Calculated properties

According to RPBE, Ru-for-Co substitution at the B20 CoSi(001)//O-terminated α-quartz SiO2(0001) coincidence interface (areal solute density 1/1.54 nm⁻², commensurate 8:7 surface cells, θ = 0°, ε(SiO2) = 2.9%, 1.8%) (remark: not checked against measurements; an idealized interface, with no sites tried inside the SiO2; the partner has distorted; the host has moments that may be an artifact; the interface was relaxed in a higher electronic state) has a solute segregation energy to the energetically preferred site from a substitutional site in bulk CoSi (negative if bound) of -0.51 eV.
According to r2SCAN, substitutional Cu on Si sites at the CoSi(001)/TiN(111) interface (B20 CoSi, Ti-terminated TiN) (solute occupying an Si site 3.2 Å from the interface plane, one per 1.15 nm², surface cells matched 6:15, rotated by 0°, TiN strained 1.5% and -2.4%) (remark: not checked against measurements; an idealized interface, with no sites tried inside the TiN; r2SCAN probably overstates its magnetism; the host has moments that may be an artifact; the interface was relaxed in a higher electronic state) has an E_seg relative to a substitutional site in bulk CoSi (negative if bound) of -0.37 eV.
According to r2SCAN, C on Si sites at the coincidence-matched interface of Ta-terminated WC-type TaN(0001) with B20 CoSi(001) (solute occupying an Si site 0.4 Å from the interface plane, one per 1.54 nm², surface cells matched 8:21, rotated by 0°, TaN strained -0.5% and -1.5%) (remark: not checked against measurements; an idealized interface, with no sites tried inside the TaN; r2SCAN probably overstates its magnetism; may not be fully relaxed; the host has moments that may be an artifact; the interface was relaxed in a higher electronic state; the solute relaxes over 1 Å off that site) has an E_seg relative to a substitutional site in bulk CoSi (negative if bound) of -2.02 eV.